DFT results

compound, case, functional, remark, areal density of contacts between hafnium in the film and tungsten in the electrode [per nm²], shortest contact distance between film Hf and electrode W atoms [Å], mean interfacial bond length between film Hf and electrode W [Å]
short-circuited W(110)/Pca2_1-Hf₀.₅Zr₀.₅O₂(001)/W(110) heterostructure, "8 cation planes thick, ordered alloy, bcc W strained to fit the film, abrupt single-domain model, polarization counted from cubic fluorite, with 1/2 O added and 1/2 H added for each outermost cation at its top interface, polarized away from the top interface, at the interface that the polarization points toward", r2SCAN+rVV10, not checked against measurements, 15.1, 2.84, 3.30